DFT (r2SCAN) gives AgSn (space group P63/mmc) a volume of 23 Å³/atom. DFT (PBEsol) predicts that Pt$_4$Zn$_3$Ga (space group I4/mmm, #139) has a volume of 14 Å³/atom. MS-B86bl gives TaAlSi (space group P3212) a volume of 15 Å³/atom. hybrid DFT (HSE06) predicts that MgCu$_2$Se$_2$ (space group R$\bar{3}$m, #166) has a volume of 18 Å³/atom.